Computed values

Compound & System & Functional & Remark & Solution energy per Ca, taking up rock-salt CaO and giving off monoclinic ZrO2 [eV per Ca] \\
\hline
a free-standing (001) film of 6 cation layers cut from monoclinic (P21/c) ZrO2 & 2×1 cell, bare, doped with 1 Ca for Zr and 1 O vacancy per 54 Å² cell, dopants in the second cation layer & one-shot HSE06 on r2SCAN+rVV10 orbitals and geometries & not checked against measurements; includes a move of the O vacancy to the surface & 0.198 \\